Relaxed structures from a DFT study of interstitial Na at the Si core of the basal 90° Shockley partial in SiC (P63mc)

They can include metastable forms and reference structures, such as a clean host or a free molecule. Learned potentials proposed many of the starting structures, and made any amorphous part.

The defect in the dipole's cell (C448NaSi448, charge +1), relaxed in r2SCAN:
897
Lattice="19.5304 -20.1947 -1.4829 17.7455 20.1947 1.5496 0 0 12.3107" pbc="T T T"
C 7.014 -2.978 -0.084
Si 5.337 -2.252 -0.104
C 19.106 -17.971 -0.036
Si 20.905 -17.346 -0.037
C 20.984 -15.452 -0.012
C 15.689 -15.426 -0.014
Si 17.464 -14.802 -0.009
Si 22.777 -14.828 -0.005
C 17.499 -12.909 0.013
C 22.814 -12.922 0.021
Si 15.737 -12.275 0.014
Si 21.041 -12.288 0.02
Si 26.389 -12.318 0.045
C 10.428 -10.41 0.025
C 15.735 -10.396 0.033
C 21.051 -10.393 0.04
Si 13.963 -9.777 0.034
Si 19.271 -9.762 0.041
Si 24.619 -9.752 0.048
C 8.648 -7.947 0.006
C 29.98 -7.835 0.047
Si 10.42 -7.353 0.038
C 31.832 -5.338 0.015
Si 6.937 -4.85 -0.033
Si 28.201 -4.603 0.022
C 33.773 -2.821 -0.019
C 28.247 -2.662 -0.019
Si 32.026 -2.161 -0.049
Si 26.054 -2.122 0.039
C 26.4 -10.398 0.05
C 13.94 -7.899 0.052
C 19.248 -7.865 0.06
C 24.616 -7.832 0.063
Si 15.694 -7.259 0.061
Si 21.018 -7.234 0.065
Si 26.401 -7.186 0.062
C 10.412 -5.506 0.062
C 15.642 -5.375 0.086
C 20.964 -5.34 0.087
C 26.386 -5.254 0.073
Si 12.138 -4.817 0.085
Si 17.388 -4.728 0.091
Si 22.73 -4.699 0.093
C 12.083 -2.933 0.133
C 17.272 -2.835 0.116
C 22.607 -2.8 0.121
Si 15.476 -2.218 0.126
Si 20.774 -2.185 0.118
C 20.564 -0.301 0.138
Si 18.756 0.325 0.129
Si 10.32 -2.406 0.157
C 15.25 -0.334 0.153
Si 13.423 0.279 0.199
Si 24.002 0.387 0.183
C 25.788 -0.19 0.301
C 9.896 -0.573 0.452
C 8.31 -0.557 1.1
C 29.635 -0.238 1.328
C 4.442 -2.874 1.446
Si 7.892 -2.39 1.442
Si 2.72 -2.213 1.449
C 2.935 -0.317 1.409
Si 4.763 0.293 1.363
Si 31.425 0.38 1.433
C 4.939 2.184 1.428
Si 6.779 2.767 1.437
Si 18.25 -17.333 1.506
C 23.657 -15.471 1.53
C 18.329 -15.442 1.526
Si 14.837 -14.771 1.529
Si 20.112 -14.813 1.531
C 14.858 -12.891 1.55
Si 7.767 -7.346 1.538
C 7.781 -5.492 1.521
C 31.14 -2.821 1.524
Si 29.44 -2.191 1.484
Si 34.693 -2.189 1.523
Na 27.508 -1.156 1.519
C 34.888 -0.294 1.488
Si 36.693 0.333 1.499
C 31.588 2.27 1.502
Si 33.366 2.881 1.512
Si 28.168 3.054 1.527
C 6.82 4.676 1.493
C 28.177 4.89 1.542
Si 29.951 5.463 1.54
C 12.209 9.773 1.549
Si 10.433 10.429 1.541
Si 15.778 10.404 1.55
C 15.804 12.306 1.528
C 21.101 12.286 1.533
Si 17.589 12.93 1.526
Si 22.873 12.891 1.535
Si 12.253 12.955 1.521
C 17.651 14.823 1.503
C 22.911 14.766 1.51
Si 14.12 15.474 1.496
Si 19.442 15.452 1.499
C 19.563 17.349 1.467
Si 17.823 17.995 1.467
C 20.151 -12.914 1.554
C 25.488 -12.946 1.576
Si 13.093 -12.266 1.552
Si 18.383 -12.284 1.555
Si 23.712 -12.297 1.566
C 13.088 -10.403 1.569
C 18.387 -10.395 1.575
C 23.725 -10.39 1.582
Si 11.313 -9.802 1.567
Si 16.612 -9.765 1.576
Si 21.941 -9.758 1.582
Si 27.293 -9.752 1.592
C 11.302 -7.942 1.578
C 16.586 -7.875 1.597
C 21.927 -7.852 1.601
C 27.3 -7.819 1.599
Si 13.053 -7.296 1.593
Si 18.349 -7.244 1.603
Si 23.704 -7.216 1.605
Si 29.091 -7.187 1.586
C 13.018 -5.423 1.62
C 18.292 -5.356 1.625
C 23.663 -5.312 1.625
C 29.115 -5.251 1.572
Si 9.543 -4.915 1.602
Si 14.75 -4.752 1.63
Si 20.048 -4.715 1.631
Si 25.443 -4.662 1.628
Si 30.969 -4.715 1.56
C 10.508 2.085 1.648
C 21.239 2.234 1.647
C 26.391 2.517 1.646
Si 12.301 2.768 1.648
Si 17.694 2.839 1.641
Si 22.971 2.889 1.647
C 12.236 4.671 1.604
C 17.612 4.727 1.612
C 22.916 4.769 1.613
Si 8.626 5.285 1.56
Si 14.019 5.33 1.604
Si 19.374 5.368 1.608
Si 24.653 5.452 1.598
C 8.636 7.218 1.554
C 13.992 7.237 1.578
C 19.338 7.259 1.584
C 24.639 7.314 1.579
C 29.954 7.327 1.56
Si 12.205 7.859 1.569
Si 17.557 7.879 1.579
Si 22.864 7.903 1.58
Si 28.18 7.931 1.563
C 17.552 9.77 1.556
C 22.855 9.772 1.563
Si 21.088 10.401 1.556
Si 26.397 10.387 1.567
C 9.558 -3.085 1.667
C 14.649 -2.859 1.662
C 19.926 -2.821 1.656
C 25.329 -2.747 1.664
Si 12.865 -2.26 1.682
Si 18.115 -2.201 1.656
Si 23.449 -2.15 1.67
C 17.912 -0.316 1.671
C 23.199 -0.271 1.721
Si 16.098 0.309 1.683
Si 21.396 0.345 1.683
C 15.933 2.202 1.651
C 12.574 -0.377 1.764
Si 10.703 0.186 1.892
Si 26.488 0.755 1.924
Si 7.494 0.208 2.747
Si 28.86 0.605 2.83
C 5.622 -0.359 2.874
C 19.106 -17.97 3.042
Si 20.905 -17.345 3.041
Si 6.937 -4.85 3.045
C 7.014 -2.977 2.993
Si 5.337 -2.252 2.973
C 32.25 -0.271 2.983
Si 2.079 0.322 2.957
Si 34.05 0.348 3.024
C 7.685 2.106 2.967
C 2.243 2.213 2.98
C 34.208 2.237 3.049
C 29.013 2.429 3.044
Si 4.058 2.826 2.975
Si 30.779 2.959 3.047
Si 5.93 5.331 3.033
C 14.987 14.836 3.043
C 20.293 14.808 3.043
Si 22.074 15.424 3.04
Si 16.79 15.462 3.039
C 16.911 17.361 3.013
C 20.984 -15.451 3.066
C 15.689 -15.425 3.063
Si 17.464 -14.801 3.069
Si 22.777 -14.828 3.073
C 17.499 -12.908 3.091
C 22.814 -12.922 3.099
Si 15.737 -12.274 3.093
Si 21.041 -12.288 3.098
Si 26.389 -12.318 3.122
C 10.428 -10.41 3.103
C 15.735 -10.396 3.111
C 21.051 -10.392 3.117
C 26.4 -10.398 3.128
Si 13.963 -9.777 3.112
Si 19.271 -9.762 3.118
Si 24.619 -9.752 3.126
C 8.648 -7.947 3.083
C 13.94 -7.899 3.13
C 19.248 -7.864 3.138
C 24.616 -7.832 3.141
C 29.98 -7.834 3.129
Si 10.42 -7.353 3.116
Si 15.694 -7.259 3.139
Si 21.019 -7.234 3.143
Si 26.401 -7.186 3.142
C 10.412 -5.506 3.14
C 31.832 -5.336 3.111
Si 28.2 -4.603 3.118
C 33.772 -2.82 3.077
C 28.234 -2.66 3.085
Si 32.024 -2.159 3.075
Si 9.544 2.692 3.139
C 9.527 4.626 3.118
C 14.933 4.709 3.149
C 30.815 4.826 3.073
C 25.533 4.872 3.15
Si 11.319 5.294 3.133
Si 16.706 5.353 3.145
Si 22.024 5.39 3.149
Si 27.297 5.485 3.096
C 11.311 7.218 3.11
C 16.671 7.251 3.121
C 21.994 7.273 3.124
C 27.293 7.339 3.102
Si 9.531 7.861 3.094
Si 14.885 7.869 3.114
Si 20.217 7.887 3.12
Si 25.516 7.924 3.116
C 9.538 9.785 3.082
C 14.885 9.769 3.092
C 20.207 9.77 3.098
C 25.51 9.781 3.107
Si 13.108 10.408 3.085
Si 18.439 10.404 3.092
Si 23.736 10.392 3.099
C 13.133 12.32 3.068
C 18.46 12.299 3.069
C 23.74 12.263 3.079
Si 14.927 12.938 3.064
Si 20.236 12.92 3.067
C 15.642 -5.375 3.164
C 20.965 -5.34 3.165
C 26.387 -5.256 3.157
Si 12.138 -4.817 3.163
Si 17.388 -4.728 3.169
Si 22.731 -4.698 3.172
C 12.083 -2.933 3.211
C 17.272 -2.835 3.193
C 22.608 -2.8 3.205
Si 10.32 -2.406 3.234
Si 15.476 -2.218 3.203
Si 20.775 -2.186 3.199
C 15.25 -0.334 3.231
C 20.564 -0.302 3.219
Si 18.757 0.325 3.209
C 13.242 2.17 3.2
C 18.599 2.216 3.184
C 23.856 2.27 3.194
Si 15.015 2.818 3.184
Si 20.346 2.856 3.182
Si 25.536 3.032 3.206
C 20.272 4.74 3.153
Si 26.139 -2.112 3.274
Si 13.423 0.279 3.276
Si 24.017 0.376 3.281
C 25.828 -0.214 3.379
C 9.896 -0.573 3.529
C 8.31 -0.557 4.178
C 29.623 -0.188 4.386
Si 4.763 0.293 4.441
C 4.442 -2.874 4.524
Si 7.892 -2.39 4.519
Si 2.721 -2.213 4.527
C 2.935 -0.317 4.487
Si 31.422 0.387 4.506
C 4.939 2.184 4.506
Si 6.779 2.767 4.515
C 19.563 17.349 4.546
Si 17.823 17.995 4.547
C 18.012 19.891 4.52
Si 18.248 -17.333 4.584
C 23.657 -15.471 4.608
C 18.329 -15.442 4.604
Si 14.834 -14.776 4.606
Si 20.111 -14.813 4.609
C 14.856 -12.894 4.627
C 20.151 -12.914 4.632
Si 13.092 -12.269 4.63
Si 18.383 -12.284 4.633
Si 23.712 -12.297 4.644
C 13.087 -10.404 4.647
Si 11.313 -9.803 4.645
Si 7.768 -7.346 4.616
C 7.781 -5.492 4.599
Si 30.936 -4.671 4.641
C 31.019 -2.764 4.605
Si 34.693 -2.188 4.608
Si 29.229 -2.058 4.578
C 34.889 -0.293 4.568
Si 36.693 0.333 4.578
C 31.587 2.275 4.576
Si 33.365 2.883 4.59
Si 28.163 3.037 4.612
C 6.82 4.676 4.571
C 28.176 4.879 4.622
Si 8.626 5.285 4.638
Si 29.949 5.458 4.619
C 8.636 7.218 4.632
C 29.953 7.324 4.638
Si 12.204 7.859 4.647
Si 28.18 7.93 4.643
C 12.209 9.773 4.628
C 17.552 9.77 4.634
C 22.855 9.773 4.641
Si 10.433 10.429 4.62
Si 15.778 10.404 4.628
Si 21.088 10.401 4.634
Si 26.397 10.387 4.645
C 15.804 12.306 4.607
C 21.101 12.286 4.611
Si 17.589 12.93 4.604
Si 22.873 12.891 4.613
Si 12.252 12.957 4.609
C 17.651 14.823 4.582
C 22.911 14.766 4.588
Si 14.12 15.475 4.583
Si 19.442 15.452 4.577
C 25.488 -12.946 4.653
C 18.387 -10.395 4.653
C 23.725 -10.39 4.66
Si 16.612 -9.765 4.654
Si 21.941 -9.758 4.66
Si 27.293 -9.753 4.67
C 11.302 -7.942 4.655
C 16.587 -7.876 4.674
C 21.926 -7.853 4.679
C 27.299 -7.822 4.677
Si 13.053 -7.296 4.671
Si 18.349 -7.244 4.68
Si 23.704 -7.217 4.684
Si 29.087 -7.184 4.668
C 13.018 -5.424 4.698
C 18.292 -5.356 4.703
C 23.661 -5.314 4.704
C 29.104 -5.252 4.657
Si 9.543 -4.915 4.68
Si 14.749 -4.752 4.707
Si 20.047 -4.716 4.709
Si 25.44 -4.667 4.714
C 9.559 -3.085 4.744
C 14.648 -2.86 4.739
C 19.925 -2.822 4.734
Si 18.115 -2.201 4.734
C 17.912 -0.316 4.749
C 10.508 2.085 4.726
C 15.933 2.202 4.729
C 21.24 2.232 4.726
C 26.425 2.401 4.714
Si 12.301 2.768 4.725
Si 17.694 2.839 4.719
Si 22.973 2.885 4.73
C 12.235 4.671 4.682
C 17.611 4.726 4.69
C 22.916 4.768 4.692
Si 14.018 5.33 4.681
Si 19.374 5.368 4.687
Si 24.652 5.455 4.687
C 13.992 7.237 4.656
C 19.338 7.259 4.662
C 24.638 7.317 4.662
Si 17.557 7.88 4.657
Si 22.864 7.904 4.66
C 25.318 -2.761 4.777
Si 12.865 -2.26 4.759
Si 23.453 -2.156 4.756
C 12.574 -0.377 4.842
C 23.204 -0.278 4.804
Si 16.098 0.309 4.761
Si 21.401 0.342 4.763
Si 10.703 0.186 4.97
Si 26.619 0.555 4.971
Si 7.494 0.208 5.824
Si 28.834 0.553 5.89
C 5.622 -0.359 5.951
Si 2.079 0.322 6.035
C 7.685 2.105 6.045
C 19.105 -17.97 6.12
Si 20.904 -17.346 6.119
C 20.984 -15.452 6.144
C 15.688 -15.426 6.141
Si 17.463 -14.802 6.146
Si 6.937 -4.85 6.122
C 7.014 -2.978 6.071
C 33.748 -2.815 6.147
Si 5.337 -2.252 6.051
Si 31.983 -2.154 6.134
C 32.242 -0.265 6.057
Si 34.044 0.349 6.1
C 2.243 2.213 6.058
C 34.207 2.238 6.126
C 29.006 2.398 6.123
Si 4.058 2.826 6.053
Si 30.768 2.946 6.125
Si 5.93 5.331 6.111
C 13.134 12.32 6.149
C 18.461 12.299 6.147
Si 14.927 12.938 6.144
Si 20.237 12.92 6.145
C 14.987 14.835 6.125
C 20.294 14.808 6.121
Si 22.074 15.424 6.118
Si 16.79 15.462 6.119
C 16.912 17.361 6.094
Si 22.777 -14.828 6.15
C 17.498 -12.909 6.168
C 22.814 -12.922 6.177
Si 15.736 -12.276 6.17
Si 21.041 -12.288 6.175
Si 26.389 -12.318 6.2
C 10.429 -10.413 6.181
C 15.735 -10.397 6.189
C 21.051 -10.392 6.195
C 26.399 -10.399 6.206
Si 13.962 -9.778 6.189
Si 19.271 -9.762 6.196
Si 24.619 -9.752 6.203
C 8.649 -7.947 6.161
C 13.94 -7.9 6.207
C 19.248 -7.865 6.216
C 24.616 -7.833 6.219
C 29.979 -7.833 6.207
Si 10.42 -7.353 6.194
Si 15.694 -7.259 6.216
Si 21.019 -7.234 6.221
Si 26.401 -7.187 6.22
C 10.412 -5.506 6.217
C 15.642 -5.376 6.241
C 20.963 -5.341 6.243
C 26.386 -5.261 6.235
C 31.822 -5.323 6.181
Si 12.138 -4.817 6.24
Si 17.387 -4.728 6.246
Si 28.185 -4.585 6.188
C 28.172 -2.604 6.152
Si 9.544 2.692 6.216
C 9.527 4.625 6.196
C 14.933 4.709 6.227
C 20.271 4.74 6.23
C 25.541 4.838 6.217
C 30.811 4.817 6.151
Si 11.319 5.294 6.211
Si 16.706 5.353 6.223
Si 22.023 5.388 6.226
Si 27.297 5.475 6.173
C 11.31 7.217 6.188
C 16.671 7.251 6.198
C 21.993 7.272 6.202
C 27.293 7.332 6.18
Si 9.531 7.861 6.172
Si 14.884 7.869 6.192
Si 20.217 7.887 6.198
Si 25.518 7.923 6.195
C 9.538 9.785 6.16
C 14.885 9.769 6.17
C 20.208 9.769 6.176
C 25.511 9.78 6.186
Si 13.108 10.408 6.165
Si 18.439 10.404 6.17
Si 23.737 10.392 6.177
C 23.74 12.263 6.157
Si 22.73 -4.698 6.251
C 12.083 -2.933 6.288
C 17.27 -2.836 6.27
C 22.605 -2.802 6.285
Si 10.32 -2.406 6.312
Si 15.475 -2.219 6.28
Si 20.776 -2.187 6.277
Si 26.227 -2.073 6.297
C 15.249 -0.334 6.308
C 20.566 -0.303 6.296
Si 18.758 0.324 6.286
C 13.242 2.17 6.277
C 18.599 2.216 6.262
C 23.862 2.263 6.27
Si 15.014 2.818 6.262
Si 20.347 2.855 6.26
Si 25.563 2.979 6.259
Si 13.422 0.279 6.354
Si 24.037 0.374 6.354
C 25.835 -0.218 6.459
C 9.896 -0.573 6.607
C 8.31 -0.557 7.256
C 29.622 -0.196 7.46
Si 4.763 0.293 7.519
C 4.443 -2.874 7.602
Si 7.892 -2.39 7.597
Si 2.722 -2.213 7.604
C 2.936 -0.317 7.565
C 34.886 -0.293 7.643
Si 31.416 0.385 7.581
C 4.939 2.184 7.583
Si 6.779 2.767 7.592
C 6.82 4.676 7.648
C 19.564 17.349 7.624
Si 17.824 17.995 7.625
C 18.013 19.891 7.598
Si 18.247 -17.333 7.661
C 23.657 -15.471 7.685
C 18.328 -15.442 7.682
Si 14.833 -14.777 7.684
Si 20.111 -14.813 7.686
C 14.856 -12.895 7.705
C 20.15 -12.914 7.709
C 25.488 -12.946 7.731
Si 13.091 -12.27 7.707
Si 18.383 -12.284 7.711
Si 23.712 -12.298 7.721
C 13.087 -10.405 7.724
C 18.387 -10.395 7.73
C 23.725 -10.391 7.738
Si 11.313 -9.803 7.722
Si 16.612 -9.766 7.732
Si 21.941 -9.758 7.738
Si 27.293 -9.754 7.748
C 11.302 -7.943 7.733
Si 7.768 -7.346 7.694
Si 13.053 -7.296 7.748
Si 29.085 -7.18 7.742
C 7.781 -5.492 7.676
C 29.097 -5.241 7.728
Si 30.932 -4.667 7.715
C 31.004 -2.763 7.682
Si 34.683 -2.188 7.678
Si 29.214 -2.054 7.652
Si 36.691 0.333 7.654
C 31.585 2.273 7.655
Si 33.362 2.882 7.667
Si 28.164 3.025 7.686
C 28.176 4.871 7.699
Si 8.626 5.285 7.716
Si 29.948 5.453 7.696
C 8.636 7.217 7.709
C 13.992 7.237 7.734
C 19.337 7.259 7.739
C 24.641 7.306 7.735
C 29.953 7.321 7.715
Si 12.204 7.859 7.725
Si 17.557 7.879 7.734
Si 22.866 7.9 7.736
Si 28.179 7.926 7.72
C 12.208 9.773 7.705
C 17.552 9.77 7.712
C 22.856 9.77 7.718
Si 10.433 10.43 7.698
Si 15.779 10.404 7.706
Si 21.089 10.4 7.711
Si 26.398 10.387 7.722
C 15.805 12.306 7.685
C 21.102 12.285 7.688
Si 17.59 12.93 7.682
Si 22.873 12.89 7.69
Si 12.249 12.966 7.683
C 17.652 14.822 7.66
C 22.911 14.766 7.666
Si 14.11 15.48 7.658
Si 19.443 15.452 7.655
C 16.586 -7.876 7.752
C 21.927 -7.852 7.756
C 27.299 -7.823 7.754
Si 18.348 -7.245 7.758
Si 23.705 -7.215 7.761
C 13.018 -5.424 7.775
C 18.29 -5.357 7.78
C 23.663 -5.311 7.781
Si 9.543 -4.915 7.758
Si 14.749 -4.752 7.785
Si 20.045 -4.717 7.785
Si 25.444 -4.652 7.782
C 9.559 -3.085 7.822
C 14.648 -2.859 7.817
C 19.92 -2.823 7.808
C 25.347 -2.748 7.818
Si 12.865 -2.26 7.837
Si 18.112 -2.202 7.81
Si 23.474 -2.156 7.821
C 17.91 -0.317 7.825
Si 16.097 0.309 7.838
Si 21.406 0.341 7.837
C 10.508 2.085 7.803
C 15.933 2.202 7.806
C 21.243 2.231 7.802
C 26.427 2.392 7.797
Si 12.301 2.768 7.803
Si 17.693 2.839 7.796
Si 22.979 2.882 7.803
C 12.235 4.671 7.759
C 17.611 4.726 7.767
C 22.917 4.764 7.768
Si 14.018 5.33 7.759
Si 19.373 5.368 7.763
Si 24.659 5.438 7.755
C 12.574 -0.377 7.92
C 23.211 -0.278 7.876
Si 10.703 0.186 8.047
Si 26.62 0.548 8.043
Si 7.494 0.208 8.902
C 5.622 -0.359 9.029
Si 28.834 0.546 8.962
C 7.014 -2.978 9.149
Si 5.337 -2.252 9.129
C 32.242 -0.267 9.132
Si 2.079 0.322 9.112
C 7.685 2.105 9.122
C 2.243 2.213 9.136
Si 4.058 2.826 9.13
C 19.105 -17.97 9.197
Si 20.904 -17.346 9.196
C 20.984 -15.452 9.221
C 15.688 -15.427 9.219
Si 17.463 -14.802 9.224
Si 22.777 -14.828 9.228
C 17.498 -12.909 9.246
Si 15.736 -12.276 9.247
C 8.648 -7.948 9.239
Si 6.937 -4.85 9.2
C 33.749 -2.815 9.221
C 28.171 -2.608 9.232
Si 31.984 -2.155 9.203
Si 34.043 0.348 9.176
C 34.205 2.238 9.204
C 29.005 2.393 9.203
Si 30.767 2.943 9.202
C 30.81 4.815 9.229
Si 5.93 5.331 9.188
Si 27.298 5.471 9.249
Si 9.531 7.86 9.249
C 9.538 9.783 9.237
C 14.884 9.769 9.248
Si 13.108 10.41 9.241
Si 18.439 10.403 9.247
C 13.133 12.323 9.222
C 18.461 12.298 9.224
C 23.74 12.262 9.234
Si 14.926 12.939 9.219
Si 20.237 12.919 9.223
C 14.985 14.837 9.198
C 20.295 14.808 9.199
Si 22.075 15.424 9.196
Si 16.788 15.463 9.194
C 16.906 17.362 9.168
C 22.814 -12.922 9.254
Si 21.041 -12.289 9.253
Si 26.389 -12.318 9.278
C 10.429 -10.412 9.257
C 15.735 -10.397 9.266
C 21.051 -10.393 9.272
C 26.399 -10.399 9.283
Si 13.963 -9.777 9.266
Si 19.271 -9.762 9.273
Si 24.619 -9.753 9.281
C 13.94 -7.9 9.285
C 19.248 -7.865 9.293
C 24.615 -7.834 9.296
C 29.979 -7.834 9.279
Si 10.42 -7.353 9.271
Si 15.694 -7.259 9.294
Si 21.018 -7.235 9.298
Si 26.401 -7.188 9.295
C 10.412 -5.506 9.295
C 15.642 -5.376 9.319
C 20.962 -5.342 9.319
C 26.385 -5.263 9.308
C 31.822 -5.324 9.254
Si 12.138 -4.817 9.318
Si 17.387 -4.728 9.324
Si 22.727 -4.699 9.323
Si 28.185 -4.588 9.266
C 17.271 -2.836 9.349
C 22.596 -2.803 9.345
Si 20.771 -2.187 9.346
Si 26.226 -2.074 9.344
C 18.598 2.216 9.338
C 23.862 2.263 9.348
Si 9.543 2.691 9.294
Si 15.014 2.818 9.339
Si 20.346 2.855 9.334
Si 25.564 2.977 9.332
C 9.527 4.625 9.273
C 14.933 4.709 9.304
C 20.27 4.74 9.306
C 25.542 4.836 9.294
Si 11.319 5.294 9.288
Si 16.706 5.353 9.301
Si 22.023 5.388 9.3
C 11.31 7.217 9.265
C 16.67 7.251 9.276
C 21.993 7.272 9.277
C 27.293 7.33 9.257
Si 14.884 7.87 9.27
Si 20.217 7.887 9.274
Si 25.518 7.921 9.268
C 20.208 9.769 9.254
C 25.511 9.779 9.261
Si 23.738 10.391 9.254
C 12.083 -2.933 9.366
Si 10.32 -2.406 9.389
Si 15.475 -2.219 9.358
C 15.249 -0.334 9.386
C 20.562 -0.303 9.368
Si 13.422 0.278 9.432
Si 18.756 0.324 9.361
Si 24.035 0.374 9.427
C 13.242 2.17 9.355
C 25.836 -0.221 9.539
C 9.896 -0.573 9.685
C 8.31 -0.557 10.333
C 29.624 -0.201 10.536
C 2.935 -0.318 10.642
Si 4.763 0.293 10.596
Si 18.249 -17.333 10.738
C 4.442 -2.874 10.679
Si 7.892 -2.39 10.675
Si 2.72 -2.213 10.681
Si 34.693 -2.189 10.748
Si 29.232 -2.068 10.723
C 34.886 -0.294 10.72
Si 36.691 0.333 10.731
Si 31.418 0.383 10.657
C 4.939 2.184 10.661
C 31.584 2.271 10.735
Si 6.779 2.767 10.67
Si 33.362 2.881 10.745
C 6.82 4.676 10.726
C 17.652 14.822 10.736
C 22.911 14.766 10.743
Si 14.111 15.479 10.732
Si 19.442 15.452 10.732
C 19.564 17.349 10.699
Si 17.824 17.995 10.699
C 18.012 19.891 10.674
C 23.657 -15.471 10.763
C 18.328 -15.442 10.759
Si 14.834 -14.776 10.762
Si 20.111 -14.813 10.764
C 14.856 -12.895 10.783
C 20.151 -12.914 10.787
C 25.488 -12.946 10.809
Si 13.092 -12.267 10.784
Si 18.383 -12.284 10.788
Si 23.712 -12.298 10.799
C 13.088 -10.403 10.801
C 18.387 -10.395 10.808
C 23.725 -10.391 10.815
Si 11.313 -9.802 10.799
Si 16.612 -9.765 10.809
Si 21.94 -9.759 10.815
Si 27.293 -9.754 10.825
C 11.302 -7.942 10.81
C 16.586 -7.876 10.829
C 21.924 -7.854 10.834
C 27.299 -7.823 10.831
Si 7.767 -7.346 10.771
Si 13.053 -7.296 10.826
Si 18.349 -7.244 10.835
Si 23.701 -7.22 10.838
Si 29.088 -7.186 10.815
C 7.781 -5.492 10.754
C 29.105 -5.256 10.799
Si 9.543 -4.915 10.835
Si 25.434 -4.676 10.848
Si 30.938 -4.675 10.789
C 25.292 -2.772 10.839
C 31.023 -2.769 10.757
Si 28.164 3.024 10.763
C 12.236 4.671 10.837
C 17.611 4.726 10.845
C 22.915 4.768 10.842
C 28.177 4.87 10.778
Si 8.626 5.285 10.793
Si 14.018 5.329 10.837
Si 19.374 5.368 10.841
Si 24.654 5.449 10.824
Si 29.948 5.453 10.773
C 8.636 7.217 10.787
C 13.992 7.237 10.812
C 19.338 7.259 10.817
C 24.639 7.313 10.809
C 29.953 7.321 10.793
Si 12.204 7.859 10.802
Si 17.557 7.879 10.812
Si 22.864 7.903 10.812
Si 28.18 7.928 10.796
C 12.209 9.772 10.781
C 17.552 9.77 10.789
C 22.855 9.772 10.796
Si 10.433 10.43 10.774
Si 15.779 10.404 10.782
Si 21.088 10.4 10.789
Si 26.397 10.386 10.799
C 15.805 12.306 10.76
C 21.101 12.285 10.766
Si 17.59 12.93 10.758
Si 22.873 12.89 10.768
Si 12.249 12.965 10.757
C 13.018 -5.423 10.853
C 18.291 -5.356 10.858
C 23.656 -5.319 10.857
Si 14.75 -4.752 10.863
Si 20.047 -4.716 10.863
C 9.559 -3.085 10.9
C 14.649 -2.859 10.895
C 19.925 -2.821 10.887
Si 12.865 -2.26 10.915
Si 18.115 -2.201 10.888
Si 23.433 -2.155 10.881
C 17.912 -0.316 10.903
C 23.194 -0.277 10.944
Si 16.098 0.309 10.916
Si 21.395 0.343 10.909
C 10.508 2.085 10.881
C 15.933 2.202 10.883
C 21.238 2.233 10.878
C 26.426 2.395 10.88
Si 12.301 2.768 10.881
Si 17.693 2.839 10.873
Si 22.971 2.887 10.874
C 12.574 -0.377 10.997
Si 10.703 0.186 11.125
Si 26.609 0.551 11.123
Si 7.494 0.208 11.98
Si 28.849 0.546 12.039
C 5.622 -0.359 12.107
C 32.244 -0.27 12.212
Si 2.079 0.321 12.19
C 7.685 2.105 12.2
C 2.243 2.213 12.213
Si 4.058 2.826 12.208
C 16.912 17.36 12.242
Si 34.047 0.348 12.254
C 34.207 2.237 12.281
C 29.003 2.39 12.289
Si 30.77 2.944 12.283
C 30.81 4.815 12.308
Si 5.93 5.331 12.266
Si 27.296 5.482 12.322
C 11.31 7.217 12.343
C 27.293 7.337 12.333
Si 9.531 7.861 12.326
Si 14.885 7.869 12.347
Si 25.517 7.923 12.345
C 9.538 9.784 12.314
C 14.885 9.768 12.325
C 20.208 9.769 12.331
C 25.51 9.78 12.339
Si 13.109 10.408 12.316
Si 18.439 10.404 12.325
Si 23.737 10.392 12.332
C 13.134 12.319 12.296
C 18.461 12.299 12.302
C 23.74 12.263 12.312
Si 14.927 12.937 12.294
Si 20.237 12.92 12.3
C 14.987 14.834 12.272
C 20.294 14.808 12.276
Si 22.074 15.424 12.273
Si 16.79 15.462 12.269
C 13.242 2.17 12.432
C 18.598 2.216 12.417
C 23.85 2.275 12.421
Si 9.544 2.692 12.372
Si 15.015 2.818 12.417
Si 20.346 2.856 12.413
Si 25.54 3.014 12.39
C 9.527 4.625 12.351
C 14.933 4.709 12.382
C 20.271 4.74 12.385
C 25.534 4.86 12.363
Si 11.319 5.294 12.366
Si 16.706 5.353 12.378
Si 22.023 5.389 12.378
C 16.671 7.251 12.354
C 21.994 7.273 12.356
Si 20.217 7.887 12.352
C 18.012 19.891 13.752
